DFT results

HSE06 hybrid DFT run on O-vacancy defect near the interface of an amorphous Al2O3 film on amorphous InGaZn4O7, 0.2 Å into the amorphous Al2O3 from interface 1, total charge 0, reaction: the O vacancy + H2 → 2 H on its cations (remark: one path at one site in one model; not checked against measurements) finished: initial-state energy relative to the isolated neutral site and gas-phase H2 = 0.90 eV, transition-state energy relative to the isolated neutral site and gas-phase H2 = 1.52 eV, FS energy referenced to the separated reactants, neutral site and gas-phase H2 = 0.06 eV
ωB97X-D3(BJ) run on gaseous MoO2(NEtMe), name: (ethylmethylamido)dioxomolybdenum finished: Hirshfeld charge on Mo = 0.79 e, Hirshfeld charge on each O atom = -0.41 e, Hirshfeld partial charge on the ethylmethylamino group = 0.02 e, Mo Hirshfeld spin population = 0.96, Hirshfeld spin population on each O atom = 0.02, Hirshfeld fragment spin of the N-ethyl-N-methylamido moiety = -0.01
r2SCAN ΔSCF on r2SCAN+rVV10 geometries run on clean NiAl(110), Cl atom (bonded to Al and 2 Ni of the surface) of reacted WCl6 (split into Cl4W (on Al and Ni) and 2 × Cl (on Al and Ni)), coverage 1.08 per nm² (remark: its lab check passed, but had no case like this; other products may be lower) finished: Fermi-referenced Cl 2p3/2 XPS binding energy calibrated to a single measured peak = 198.99 eV
RPBE on rescaled r2SCAN geometries (VASP) run on silver (Ag) (Fm-3m, no. 225), substitutional Se on the Ag site at the (111) intrinsic stacking fault (remark: not checked against measurements) finished: E_seg at the site nearest the fault plane, negative for binding = -0.035 eV
optB88-vdW//rev-vdW-DF2 run on the reaction AlBrCl3* → AlCl3* + Br* on Al/Sc-terminated Al3Sc(111) (remark: this method puts whole depositions too far uphill) finished: reaction energy for separately adsorbed reactants and products = -0.61 eV
r2SCAN meta-GGA run on amorphous InGaZnO4 (cooled at 3 K/ps), Ga atom (bonded to 4 O; 2.53 Å from the defect) at interstitial H (charge -1; as a hydroxyl; nearest metals Ga at 2.4 Å, Zn at 2.5 Å, Ga at 2.5 Å, Zn at 2.7 Å and Zn at 2.8 Å) (remark: such values missed their lab check; a learned potential made the glass; it may ionize in a larger cell; metals trap two of the electrons, and in HSE06 such forms are almost never as stable as charge +1; includes a lasting rearrangement of the glass) finished: gallium-71 quadrupolar coupling C_Q = -18.0 MHz, electric field gradient asymmetry parameter = 0.27
ωB97M-V without VV10//ωB97X-D3(BJ) run on gaseous PH2(NCO), name: (isocyanato)phosphine (remark: not checked against measurements) finished: orientationally averaged static electronic polarizability = 7.35 Å3
HSE06 hybrid DFT run on alpha-alumina (R-3c, no. 167), Se_O, net spin 1 μB at charge +1 and 0 μB at charge 0 (remark: one charge is never the lowest (negative U)) finished: transition level ε(0/+) measured from the VBM = 2.35 eV, transition level ε(0/+) measured down from the CBM = 5.77 eV
B3LYP-D4/C-PCM with 12 explicit outer waters run on [Co(C5H5N)(H2O)5]²⁺ in aqueous solution, octahedral, quartet, ligand bound by 1 ring N; ligand, in any protonation state: pyridine finished: average distance between Co and the coordinating ring N of the ligand = 2.128 Å, mean Co–O(water) bond distance = 2.156 Å, number of hydrogen bonds donated to outer-sphere water molecules = 10, number of hydrogen bonds accepted from outer-sphere water molecules = 4
HSE06 hybrid DFT run on La3Ir2 (R-3, no. 148), r2SCAN structure (remark: the structure isn't fully relaxed) finished: areal ballistic conductance for transport normal to the (0001) plane = 0.237 ×10¹⁵ S/m², areal ballistic conductance for transport normal to the (10-10) plane = 0.249 ×10¹⁵ S/m², areal ballistic conductance for transport normal to the (11-20) plane = 0.248 ×10¹⁵ S/m², areal ballistic conductance for transport normal to the (10-11) plane = 0.249 ×10¹⁵ S/m²
rev-vdW-DF2 run on bare Cu(111) substrate, ordered monolayer of the carboxylic acid C12H22O2 (R-COOH → RCOO* + ½ H2, R = undec-10-enyl), 5.21 molecules per nm², 2 per cell finished: number of gauche torsions along the tails, Ng = 0 per cell, average number of bonds to the surface = 2 per molecule, average length of the bonds between the molecule's oxygen and surface copper = 2.01 Å
r2SCAN + T-matrix and Boltzmann transport run on zinc-blende aluminum arsenide (F-43m, no. 216), In_Al, neutral, 1e20 defects/cm³ (remark: this method missed its lab check) finished: avg. phonon-defect scattering rate (ΔIFC only, f = 0.5 THz) = 0.0011 ns⁻¹, avg. phonon-defect scattering rate (ΔIFC only, f = 1 THz) = 0.022 ns⁻¹, avg. phonon-defect scattering rate (ΔIFC only, f = 1.5 THz) = 0.20 ns⁻¹, avg. phonon-defect scattering rate (ΔIFC only, f = 2 THz) = 1.8 ns⁻¹, avg. phonon-defect scattering rate (ΔIFC only, f = 3 THz) = 29 ns⁻¹, avg. phonon-defect scattering rate (ΔIFC only, f = 4 THz) = 12 ns⁻¹